At the r2SCAN meta-GGA level, one boron atom introduced into the amorphous TiSi structure (mean over configurations, highest saddle point along the easiest infinite (percolating) pathway) (remark: a learned potential made the glass) shows a distance from B to the nearest host atom of 1.95 Å and a coordination number of B of 5.7.